Compound & Space group & System & Method & Remark & ¹⁷⁷Hf isotropic hyperfine parameter a$_{iso}$ [MHz] & Axial part (A∥ − A$_{iso}$)/2 of the ¹⁷⁷Hf hyperfine tensor [MHz] \\
\hline
monoclinic hafnium dioxide & P2$_1$/c & Lu incorporated on the Hf sublattice paired with Sn incorporated on the Hf sublattice, charge 0, spin 1/2, about C1 symmetry, nucleus: Hf with 7 O at 2.03 to 2.21 Å, 2.21 Å from the atom with the most spin & r2SCAN on HSE06 geometries & the isotropic part lacks core polarization & -10.1 & -0.47 \\